With GLLB-SC, we obtain for inverse spinel MgGa2O4 (space group Imma) (-2.4% uniaxial strain along [010]) (remark: doubtful) a hole mass (harmonic mean over directions) of 1.041 m_e. With AM05, we obtain for TiO2 (space group P3221) (remark: doubtful) a hole mass (harmonic mean over directions) of 1.691 m_e. When TiO2 (anatase, I41/amd) is measured, the hole mass is 0.8 m_e (298 K). Calculations on InGa2AlAs4 (space group P-4m2) (-3.6% uniaxial strain along [100], other dimensions held) with GGA-PBEsol yield a hole mass (harmonic mean over directions) of 0.086 m_e, an energy relative to the unstrained cell of 12.69 meV/atom and a uniaxial stress, positive in tension of -4.844 GPa. Calculations on WO3 (space group P-42_1m) with GGA-PBE (remark: doubtful) yield a hole mass (harmonic mean over directions) of 1.768 m_e.